Formula	Case	Functional	C Bader charge (ground state) [e]
(101)-oriented α-cristobalite SiO2 with a single-silanol surface concentration of 4.9 × 10¹⁴ cm⁻²	C atom (in a molecule with no bond to the surface; bonded to H, O and C) of intact adsorbed benzaldehyde, surface concentration Γ = 0.61 nm⁻²	r2SCAN on r2SCAN+rVV10 geometries	0.94